Simulation summary

Within DFT (LDA), neutral Zr on the Ga site (ZrGa) in GaRhFeZr (F$\bar{4}$3m, cubic) (32-atom host supercell, chemical potentials taken from the elemental phases) (remark: doubtful: it includes the strain energy of another functional's geometry) is found to have an energy of formation of 0.60 eV.

A neutral missing Zr atom (VZr) (15-fold site) in ZnZr$_3$N (Cmcm, orthorhombic) (30-atom host supercell, chemical potentials taken from the elemental phases) was studied in DFT (LDA) (remark: doubtful: it includes the strain energy of another functional's geometry), where its energy of formation equals 4.11 eV.

A neutral missing Au atom (VAu) (next to 8 Au and 2 Cu) in CuAu$_{11}$Sr (P$\bar{1}$, triclinic) (26-atom host supercell, chemical potentials taken from the elemental phases) was studied in DFT (r2SCAN), where its energy of formation equals 0.85 eV.

A neutral missing Ta atom (VTa) (site 4 of 4) in WTa$_4$Te$_{10}$ (Cm, monoclinic) (45-atom host supercell, chemical potentials taken from the elemental phases) was studied in rev-vdW-DF2 (remark: doubtful: it includes the strain energy of another functional's geometry), where its energy of formation equals 2.59 eV.

Within PET-OMat-S (machine-learned potential), a neutral As vacancy (site 1 of 3) in Ba2AgCu3As4 (P-4m2) (30-atom cell, from the pure elements) is found to have an energy of formation of 0.67 eV.

Within PET-OMat-S (machine-learned potential), neutral Zn on the Pd site (ZnPd) in ZnPdRhFe (F$\bar{4}$3m, cubic) (32-atom host supercell, chemical potentials taken from the elemental phases) is found to have an energy of formation of 0.66 eV.

Within MACE-MPA-0 (machine-learned potential), a neutral O interstitial in CdZn7S7Se (P3m1) (48-atom cell, from the pure elements) is found to have an energy of formation of -0.30 eV.

Within WC, a neutral Ga vacancy (site 1 of 3) in Sr2ZnGa4Al3 (P-4m2) (30-atom cell, from the pure elements) (remark: doubtful: it includes the strain energy of another functional's geometry) is found to have an energy of formation of 1.20 eV.

Within HSE06+D3(BJ), a neutral W interstitial in TaW3S7Se (Cm) (24-atom cell, from the pure elements) (remark: doubtful: it includes the strain energy of another functional's geometry) is found to have an energy of formation of 1.11 eV.

A neutral Al-on-P antisite in In2Al2PAs3 (Amm2) (32-atom cell, from the pure elements) was studied in DFT (r2SCAN), where its energy of formation equals 3.27 eV.

A neutral Pd vacancy in CoPd2Ni9 (P4/mmm) (48-atom cell, from the pure elements) was studied in PET-OMat-S (machine-learned potential), where its energy of formation equals 1.60 eV.

A neutral missing Pd atom (VPd) in Sn$_3$Ag$_5$Au$_3$Pd (P3m1, trigonal) (48-atom host supercell, chemical potentials taken from the elemental phases) was studied in GAM (remark: doubtful: it includes the strain energy of another functional's geometry), where its energy of formation equals 1.35 eV.

Within hybrid DFT (HSE06), a neutral Cs interstitial in CsVN2 (Fd-3m) (32-atom cell, from the pure elements) (remark: doubtful: it includes the strain energy of another functional's geometry) is found to have an energy of formation of 6.21 eV.

The neutral Sr self-interstitial ($\mathrm{Sr_{i}}$) in CoRhSrO$_6$ (P312, trigonal) (27-atom host supercell, chemical potentials taken from the elemental phases) was studied in optB88-vdW (remark: doubtful: it includes the strain energy of another functional's geometry), where its energy of formation equals -4.66 eV.

Within DFT (PBEsol), the neutral Cd self-interstitial ($\mathrm{Cd_{i}}$) in ordered Mg$_{0.25}$Cd$_{0.5}$Zn$_{0.25}$Se (P$\bar{4}$2m, tetragonal) (32-atom host supercell, chemical potentials taken from the elemental phases) is found to have an energy of formation of 2.16 eV.

A neutral missing C atom (VC) in Nb$_2$SC MAX phase (32-atom host supercell, chemical potentials taken from the elemental phases) was studied in PET-OMat-S (machine-learned potential), where its energy of formation equals 1.34 eV.